An Y_Ti center in cubic titanium carbide [Fm-3m] (chemical-potential range limited by precipitation of the pure elements or by vacancies forming spontaneously, without other compounds as competing phases) was studied in optB86b-vdW on r2SCAN geometries (remark: not checked against measurements), where its dissolution energy of Y from bulk Y (Ti-rich) equals 2.20 eV and its dissolution energy of Y from bulk Y (C-rich) equals 1.33 eV.

the prereaction complex for gas-phase formation of Al(CH3S)F2 and HF from AlF3 and CH3SH by protonolysis (singlet state) was studied in ωB97X-D3(BJ), where its H–F distance (bond formed in the reaction) equals 3.05 Å and its MBO of the H–F bond that forms in the reaction equals 0.00.

A Cr_Ti center in antiferrodistortive strontium titanate (charge +1, spin 1/2, about C1 symmetry, nucleus: Ti with 6 O at 1.83 to 2.09 Å, 3.94 Å from the atom with the most spin) was studied in r2SCAN on HSE06 geometries (remark: not checked against measurements; some of the distortion may be the host's own; the sign means little, as η is near 1), where its quadrupole coupling constant eQV_zz/h for titanium-47 equals -3.15 MHz.

layered hexagonal GaN co-doped with 8.33 cat% Zn and 8.33 cat% Zr, held flat (ε_xx = ε_yy = +2% referred to the wurtzite phase's (0001) plane, one SQS realization, Ga40Zn4Zr4N48) was studied in r2SCAN+rVV10, where its average Bader charge of Ga equals 1.69 e, its average Bader charge of Zn equals 1.13 e, its average Bader charge of Zr equals 2.32 e and its average Bader charge of N equals -1.70 e.

Within HISS, F on O's site next to Hf on Si's site in alpha-quartz SiO2 [P3221] (net spin 0 μB at charge +1 and 1 μB at charge 0, in a metastable form at charge +1) (remark: it has rearranged away from the named sites; one charge is never the lowest (negative U); the carrier changes its orbital on the way; one vibration describes it poorly; such barriers missed their lab check, and real ones can be far lower) is found to have a height of the crossing point above the initial-state minimum in the configuration coordinate diagram, hole capture at q = 0 of 0.84 eV and a Marcus-theory energy barrier to hole capture, initial charge 0 of 0.77 eV.

Within rev-vdW-DF2, SiH3N(CH3)2* → SiH2N(CH3)2* + H* on Ni/Si-terminated NiSi(111) with 0.6 iPr-dad per nm² (1.54 nm² cell, iPr-dad: 1,4-diisopropyl-1,4-diazabutadiene) (remark: this method missed its lab check on clean surfaces' barriers) is found to have an E_TS − E(gas-phase reactant) of -1.22 eV.

The band of the bend of NH bonded to two Si (mixed with the wag of CH2 bonded to C and Si; one mode per cell) at the reacting site after the step N-H* + Si(nPr)(OMe)3 → N-Si(nPr)(OMe)2* + MeOH on (0001) surface of β-Si3N4 bearing 6.0 NH2 and 6.0 NH per square nanometer (computational cell 1.5 nm² in area) was studied in r2SCAN+rVV10 (remark: not checked against measurements; the product may have lower forms), where its surface-normal component of the infrared intensity per cell equals 71 km/mol.

An ordered monolayer of the carboxylic acid C19H38O2 (R-COOH → RCOO* + ½ H2, R = octadecyl) on clean ZrN(100) surface (Γ = 3.82 molecules nm⁻², 2/cell) was studied in r2SCAN+rVV10 on rev-vdW-DF2 geometries (remark: this kind of calculation missed its lab check; such changes were mostly too negative), where its work function shift ΔΦ on coating equals 0.25 eV.

Be on Si's site next to Sc on Si's site in 4H-SiC [P63mc] (4H polytype, charge 0, spin 1/2, on the quasi-cubic site of Si and the quasi-cubic site of Si, about C1 symmetry, nucleus: C with 4 Si at 1.88 to 1.89 Å, 2.88 Å from the atom with the most spin) was studied in PBEsol on HSE06 geometries, where its isotropic ¹³C hyperfine coupling constant equals 9.64 MHz, its ¹³C anisotropic hyperfine parameter b (A∥ = a + 2b) equals 3.75 MHz and its Voronoi spin population of the atom equals 0.035 electrons.

La on Ru's site in amorphous Ru50Zr50 (mean over sites) was studied in PBEsol on r2SCAN geometries (remark: not checked against measurements; a learned potential made the glass), where its site-substitution energy against elemental bulk La and Ru equals 1.66 eV.

Within PBE0-D4//rev-vdW-DF2, solid Ca(C11H21N2)2 (C11H21N2 has SMILES CC(=CC(C)=NC(C)C)[N-]C(C)C) (C2/c phase, molecular solid, 6 formula units in each primitive cell) (remark: the same calculation in rev-vdW-DF2 missed its lab check on differences between like compounds) is found to have a sublimation energy excluding zero-point and thermal contributions of 123.9 kJ mol⁻¹, a heat of sublimation at 298 K (approximated as static energy − 2RT) of 119.0 kJ mol⁻¹ and a dispersion component (D4) of the static energy of sublimation of 148.1 kJ mol⁻¹.

Within hybrid DFT (HSE06), a nearest-neighbor Vac_O–Mg_Al pair in rhombohedral perovskite lanthanum aluminate (most stable geometry for each charge state) (remark: rough, as the host's stress is far from linear; it may have changed its form; not checked against measurements) is found to have a formation energy at -2% (001) biaxial strain relative to the unstrained crystal, charge state -1, Fermi level at the valence band maximum of 138 meV.